Fe2O3 (C2/m) / r2SCAN+U / net magnetic moment μ 0.00 μB/atom [measured: Fe2O3 (γ): saturation moment per atom 0.48 μB (0 K)]
SrNiAl$_{2}$ (Cmcm) / DFT-r2SCAN / fraction of the positive contribution to thermal expansion canceled by modes with negative Grüneisen parameters at room temperature (r2SCAN) 0.00 % / orientationally averaged coefficient of linear thermal expansion α$_{L}$ at room temperature from fully quasiharmonic r²SCAN calculations 13.8 ppm/°C